Computed values

formula  space group  case  theory  remark  result
Cr2Mn  P-3m1  -  r²SCAN+rVV10  -  volume 11.0 Å³/atom
chromium disulfide  R3m  nanosheet, layer count 2  DFT-LDA  doubtful  electron affinity 5.06 eV